Computed values

1. La<sub>4</sub>GePTe<sub>2</sub> (Imma, #74), ordered Imma structure with 46% unlike-atom pairs: SOGGA calculated band gap 0.00 eV
2. layered hexagonal MgMoN<sub>2</sub>, sheared by +4.5% between the [11-20] and [0001] axes: HSE06 hybrid DFT mean distance to the nearest neighbour 2.084 Å, shortest distance from Mo to its first shell of neighbours 2.082 Å, longest distance from Mo to its first shell of neighbours 2.121 Å
3. Co<sub>2</sub>Ru<sub>2</sub>GeSi (P4mm, #99): DFT (PBEsol) density 8.812 g/cm³, mean distance to the nearest neighbour 2.346 Å, lattice constant a 3.696 Å, lattice constant c 5.802 Å, mean distance from the Ru site to its 12 nearest neighbours 2.574 Å
4. VHfTaS<sub>6</sub> (R3, #146): rev-vdW-DF2 density of states within about 0.4 eV of the Fermi level 0.445 states/eV per atom, spin polarisation near the Fermi level 54.70 %, largest spin moment on one atom 1.439 μB
5. Nb<sub>3</sub>Cr<sub>3</sub>C<sub>2</sub>N<sub>4</sub> (P3m1, #156): HSE12s calculated band gap 0.00 eV
6. MnPSiO (Pmc2<sub>1</sub>, #26): DFT (PBEsol) lattice constant a 3.466 Å, lattice constant b 7.928 Å, lattice constant c 4.455 Å, density 3.526 g/cm³, mean distance to the nearest neighbour 1.976 Å
7. Ti<sub>5</sub>CuAl<sub>4</sub> (P4/mmm, #123): HSE06 hybrid DFT calculated band gap 0.00 eV
8. TaW<sub>5</sub>Mo<sub>4</sub> (P4/mmm, #123), -1.5% (001) biaxial strain: PET-OMAD-S (machine-learned potential) energy relative to the unstrained cell 10.03 meV/atom, mean in-plane stress, positive in tension -6.969 GPa
9. Ta<sub>2</sub>WCo<sub>9</sub> (R3m, #160): revTPSS density of states within about 0.4 eV of the Fermi level 0.887 states/eV per atom
10. HfTiS3Se (Cm): DFT-LDA (remark: doubtful: it includes the strain energy of another functional's geometry) formation energy -1.58 eV per atom
11. A15 Nb<sub>3</sub>Si, -2.25% (001) biaxial strain: rev-vdW-DF2 density of states within about 0.2 eV of the Fermi level 1.112 states/eV per atom
12. MgTaPtAu (I-4m2): PET-OMat-S (machine-learned potential) transverse speed of sound in a polycrystal 1.861 km/s, elastic Debye temperature 241.5 K
13. C6H8As2 (P21/c): r²SCAN+D3(BJ) mean electron effective mass 0.44 electron masses
14. AuInSe2 (I-42d): DFT (PBEsol) formation energy -0.25 eV per atom
15. Ca<sub>3</sub>IrO<sub>6</sub> (Fm-3m, #225): MN15-L largest spin moment on one atom 1.834 μB
16. SnClI (Pnma, #62): r²SCAN+rVV10 bulk modulus 16 GPa
17. AuCoS<sub>2</sub> (R-3m, #166): mBEEF formation energy -0.47 eV per atom
18. CeGa (Cmcm, #63), +1% (001) biaxial strain: PET-OMat-S (machine-learned potential) volume 25.9 Å³ per atom
19. Ga<sub>3</sub>Al<sub>4</sub>P<sub>6</sub>As (R3m, #160): r2SCAN meta-GGA formation energy -0.64 eV per atom
20. RuCu<sub>2</sub> (P-3m1, #164), lattice fixed to that of NiCu<sub>2</sub>: DFT (PBEsol) density of states within about 0.2 eV of the Fermi level 0.749 states/eV per atom, mean Fermi velocity 4.805 10⁵ m/s
21. cubic KNbO<sub>3</sub>, +3% strain along the [001] axis, no transverse cell relaxation: DFT (PBEsol) onset of strong absorption (10 per μm) 2.313 eV, reflectance at 589 nm 26.03 %, refractive index at 589 nm 3.080, extinction coefficient at 589 nm 0.090, refractive index at 193 nm 1.720 [expt.: unstrained KNbO3 (Amm2): refractive index 2.33 (at 633 nm)]
22. VHf3S4Te4 (P3m1), +3.6% shear strain between [11-20] and [0001]: mBEEF net magnetic moment 0.10 μB per atom
23. WTi<sub>4</sub>C<sub>5</sub> (R3m, #160): r2SCAN meta-GGA density of states within about 0.2 eV of the Fermi level 0.090 states/eV per atom
24. Hg3SeTe2 (I-4m2), at 4 GPa: DFT (PBEsol) change in volume -7.089 %